First-principles data

With GGA-PBEsol, we obtain for Ba1 P1 Pd1 (I4<sub>1</sub>md) (remark: without LO-TO splitting) a maximum zone-center phonon frequency (no LO-TO splitting) of 287 cm⁻¹. Calculations on a neutral Ta vacancy (site 1 of 3) in Ta5Ru6Cu (Immm) (24-atom cell) with HSE yield a DOS within ~0.4 eV of E<sub>F</sub> of 0.225 states/eV per atom. With r2SCAN0, we obtain for Sn3Sb6Te7Se5 (P1) a computed E<sub>gap</sub> of 1.22 eV. With MACE-MPA-0 (machine-learned potential), we obtain for neutral V<sub>O</sub> (site 1 of 3) in Ir1 O6 Sr3 (P2<sub>1</sub>/c) (40-atom supercell, referenced to the pure elements) (remark: not the ground state) an E<sub>f</sub> of 2.81 eV. Calculations on a 2D slab of Se10 Sn1 Zr4 (C2/m) (1L) with r2SCAN+rVV10 yield a CBM depth below vacuum of 5.40 eV. With r²SCAN, we obtain for neutral V<sub>Ti</sub> (site 2 of 3) in Al2 C2 Nb1 Ti3 (P3m1) (32-atom simulation cell) a DOS within ~0.4 eV of E<sub>F</sub> of 0.539 states/eV per atom. With HSE, we obtain for Co1 Ni3 (I4/mmm) a computed E<sub>gap</sub> of 0.00 eV. With OFR2, we obtain for the Ag1 Au1 In1 (110) surface (I4mm) (9.0 Å thick) (remark: doubtful) a DOS within ~0.2 eV of E<sub>F</sub> of 0.286 states/eV per atom.